Computed values

compound	space group	case	functional	remark	result
W3MoO8	#8	-	MS-PBEl	-	density of states N(E) averaged over approximately EF ± 0.4 eV 0.196 states/eV per atom
Mg2RuH6	Fm-3m	(111) surface, 3.8 Å film	BLYP	doubtful: it includes the strain energy of another functional's geometry	γ_surf 0.23 J m-2